Simulation summary

According to r2SCAN, LiSrRu$_2$O$_8$ (C2/m) has a strontium 4d density of states at the Fermi energy per eV per strontium atom of 0.045, a ruthenium 4d density of states at the Fermi energy per eV per ruthenium atom of 0.72 and an oxygen 2p density of states at the Fermi energy per eV per oxygen atom of 0.28.
According to r2SCAN+U shifted to the HSE06 gap, NaVSi$_2$O$_6$ pyroxene has a refractive index in the long-wavelength limit of 1.72, an ε$_∞$ of 2.95, a n at 589 nm of 1.74, a birefringence Δn at long wavelengths of 0.060, a birefringence at 589 nm of 0.068 and a constringence of 49.
At the r2SCAN level, Y$_4$Pd$_{12}$Cu (Im$\bar{3}$m) shows a small-sphere absorption in water over the 400–700 nm range of 11 μm²/μm³ and a small-sphere absorption in water over the 700–1350 nm range of 3.2 μm²/μm³.
According to r2SCAN, ScAgIn (P-6m2) has an unscreened plasma energy of the conduction electrons of 4.55 eV, a minimum unscreened plasma energy over polarizations of 3.69 eV, a lowest plasmon energy ħω_pl of 11.72 eV, a quasi-static Q$_{LSPR}$ (−ε$_1$/ε$_2$) at 633 nm of 0.41, an absorptance averaged over the solar spectrum in the opaque limit of 45 % and a visible transmittance T$_{vis}$ at a film thickness of 10 nm of 34 %.
At the r2SCAN level, FeCo$_7$ (P4/mmm) shows a Co–Co nearest-neighbor distance of 2.47 Å and a Fe–Co nearest-neighbor distance of 2.49 Å.
According to r2SCAN, Cs$_2$RbCoH$_6$ (Fm$\bar{3}$m) has a dE_g/dP of 89.7 meV/GPa, a calculated hydrostatic deformation potential of the gap (dE_g/dlnV) of -2.16 eV, a calculated direct-gap volume deformation potential a$_V$ of -2.35 eV and a hydrostatic bulk modulus of 24.1 GPa.
At the r2SCAN level, La2MnC2 (C2/m) shows a single-crystal elastic constant C46 of -4.8 GPa.
According to r2SCAN, Mg$_2$TiSiN$_4$ (Pmn2$_1$) has an effective mass of holes in the c direction of 1.1 m₀, a m*$_h$,a of 2.4 m₀ and a m$_h$* along b of 2.4 m₀.
According to r2SCAN+U shifted to the HSE06 gap, Ag3UCl8 (C222) has a refractive index in the long-wavelength limit of 1.91, an ε$_∞$ of 3.66, a n at 589 nm of 2.03, a birefringence Δn at long wavelengths of 0.021, a birefringence at 589 nm of 0.100 and an absorption threshold for vertical transitions at α = 1 μm⁻¹ of 2.48 eV.
According to r2SCAN, barium zinc pyrovanadate (P21/c, no. 14) has an energy above the ground-state hull of 0.0 meV atom⁻¹, an E$_{coh}$ per atom of 5.62 eV atom⁻¹ and a density of 4.43 g/cc.
According to r2SCAN, Na$_2$TeO$_3$ (P2$_1$/c) has a density of states effective mass for electrons of 1.9 m₀, a N$_c$ at 300 K of 6.4e+19 cm^-3, a CB1–CB2 separation of 0.00 eV, an effective mass of a hole (m*$_h$) of 1.2 m₀, a density-of-states mass m$_d$* for holes of 1.8 m₀ and a valence band effective density of states N$_v$ at 300 K of 6.2e+19 cm^-3.
At the r2SCAN+rVV10 level, C$_{21}$H$_{14}$BrClN$_2$ (P$\bar{1}$) shows a density of states effective mass for electrons of 6.8 m₀, a N$_c$ at 300 K of 4.5e+20 cm^-3, a CB1–CB2 separation of 0.03 eV, an effective mass of a hole (m*$_h$) of 13 m₀, a density-of-states mass m$_d$* for holes of 8.4 m₀ and a valence band effective density of states N$_v$ at 300 K of 6.1e+20 cm^-3.
At the r2SCAN level, Zr$_4$RhN$_2$ (Cmcm) shows a density of states at the Fermi level of 0.45 per eV per atom.
At the HSE06 level, Rb$_2$PdAuO$_4$ (Amm2) shows a calculated minimum vertical gap between the valence and conduction bands of 1.30 eV.
At the r2SCAN+U+rVV10 level, Fe$_2$TcBr$_8$ (C2/m) shows an average spin moment per Fe atom including induced moments of 4 μ_B and an average spin moment per Tc atom including induced moments of 3 μ_B.
According to r2SCAN+rVV10, Pt$_3$Au$_3$Te$_8$ (R$\bar{3}$m) has a reflectivity for light of wavelength 450 nm of 48 %, a reflectivity for light of wavelength 550 nm of 44 %, a reflectivity for light of wavelength 633 nm of 47 % and a reflectivity for light of wavelength 650 nm of 48 %.
According to r2SCAN+U, Ce$_2$Br$_5$F$_2$ (Cmmm) has a ħω_p of 0.23 eV, an rms Fermi velocity ⟨v_F²⟩^(1/2) of 0.29 ×10⁵ m/s, an electrical resistivity times electron MFP of 367 ×10⁻¹⁶ Ω m², a ħω_p,min of 0.12 eV, a max. plasma freq. of 0.29 eV and a resistivity–mean free path product along the best axis of 231 ×10⁻¹⁶ Ω m².
At the r2SCAN shifted to the HSE06 gap level, K2InGaO4 (I-4) shows an absorption threshold for vertical transitions at α = 1 μm⁻¹ of 3.86 eV, a calculated onset–gap separation (E$_{onset}$ − E$_{gap}$) of 0.04 eV, an absorption threshold for vertical transitions at α = 10 μm⁻¹ of 4.50 eV, a direct optical absorption coefficient α at λ = 589 nm of 0.00 per μm and an ideal solar conversion efficiency of a 0.5 micron thick PV cell without phonon-assisted absorption of 0.1 %.
At the r2SCAN level, VW$_4$Mo$_2$ (P$\bar{1}$) shows a formation energy per atom of -0.05 eV atom⁻¹.
At the r2SCAN level, Zn$_7$In (Fm$\bar{3}$m) shows a density of states at the Fermi level of 0.31 per eV per atom.
According to r2SCAN, Sc$_4$Ru$_7$As$_6$ (Im$\bar{3}$m) has a scandium 3d density of states at the Fermi energy per eV per scandium atom of 0.34, a ruthenium 4d density of states at the Fermi energy per eV per ruthenium atom of 0.98, an arsenic 4s density of states at the Fermi energy per eV per arsenic atom of 0.011 and an arsenic 4p density of states at the Fermi energy per eV per arsenic atom of 0.13.
At the r2SCAN level, antimony-121 Mössbauer spectra of BaNiCuSb$_2$ (I$\bar{4}$m2) shows a chemical isomer shift of antimony with respect to InSb of 0.69 mm/s, a Sb quadrupole coupling constant of -10.10 mm/s, an EFG tensor eigenvalue V$_{zz}$ for Sb of 23.0 ×10²¹ V/m² and an asymmetry parameter η of the Sb EFG tensor of 0.10.
According to r2SCAN, Sr$_2$Ag$_4$Zn$_3$ (Fmmm) has an ε′(633 nm) of -15 and an imaginary part of the dielectric function at 633 nm of 9.4.
According to r2SCAN, Ta$_5$Nb (Cmmm) has a density of states at the Fermi level of 1.28 per eV per atom.
At the r2SCAN+rVV10 level, C$_{12}$H$_8$N$_4$S (C2/c) shows a mean Bader basin volume V$_{Bader}$ of C of 9.8 Å^3, a mean Bader basin volume V$_{Bader}$ of H of 5.8 Å^3, a mean Bader basin volume V$_{Bader}$ of N of 15.3 Å^3 and a mean Bader basin volume V$_{Bader}$ of S of 22.5 Å^3.
At the r2SCAN level, CaSiO$_3$ (P2$_1$/c) shows a density of states effective mass for electrons of 0.47 m₀, a N$_c$ at 300 K of 8.1e+18 cm^-3, a CB1–CB2 separation of 0.88 eV, an effective mass of a hole (m*$_h$) of 7.4 m₀, a density-of-states mass m$_d$* for holes of 8.7 m₀ and a valence band effective density of states N$_v$ at 300 K of 6.5e+20 cm^-3.
According to HSE06, Rb$_2$VOF$_5$ (I4mm) has a calculated band gap of 4.95 eV.
At the r2SCAN level, LiBi$_2$RuO$_6$ (P2$_1$/c) shows a mean Bader basin volume V$_{Bader}$ of Li of 3.1 Å^3, a mean Bader basin volume V$_{Bader}$ of Bi of 16.6 Å^3, a mean Bader basin volume V$_{Bader}$ of Ru of 9.7 Å^3 and a mean Bader basin volume V$_{Bader}$ of O of 12.7 Å^3.
At the r2SCAN+rVV10 level, TaNiSe$_3$ (P2$_1$/m) shows an imaginary part of the dielectric constant due to interband transitions at 3 eV of 8.0 and an imaginary part of the dielectric constant due to interband transitions at 5 eV of 7.2.
According to r2SCAN, LaCuGa$_2$Al$_4$ (P4/mmm) has an average imaginary part of the interband relative permittivity (800–2500 nm) of 41.
According to r2SCAN+rVV10, CuGaTe2 (R3m) has a Cu 3d electron count per atom (filled states) of 9.8, a band center ε_3d − E$_F$ of occupied Cu states of -2.72 eV, a Ga 4s electron count per atom (filled states) of 1.2, a band center ε_4s − E$_F$ of occupied Ga states of -7.73 eV, a Ga 4p electron count per atom (filled states) of 1.8 and a Te 5s electron count per atom (filled states) of 1.7.
According to r2SCAN, CuAu$_5$ (C2/m) has a CIE L* of 81, a colour parameter a* of 7, a b* of 11 and a C* value in CIELAB color space of 14.